dicobalt carbide [Pnnm], +1.2% equibiaxial strain in (001) / PET-OMAD-S (machine-learned potential) / elastic strain energy 3.462 meV/atom / ⟨σ_∥⟩ (tension positive) 5.103 GPa
zinc-blende GaN [F-43m], +1.5% biaxial strain in the (001) plane, other dimensions held / PBE+D3(BJ) (remark: doubtful: it includes the strain energy of another functional's geometry) / elastic strain energy 12.75 meV/atom
Zr₂PbBaO₆ [Amm2], -2% equibiaxial strain in (100) / PET-OMAD-S+D3(BJ) (machine-learned potential) / elastic strain energy 12.36 meV/atom / ⟨σ_∥⟩ (tension positive) -7.283 GPa
orthorhombic tridymite (silica) [C222₁], -2.4% equibiaxial strain in (100) / PET-OMat-S (machine-learned potential) / elastic strain energy 5.445 meV/atom / ⟨σ_∥⟩ (tension positive) -2.376 GPa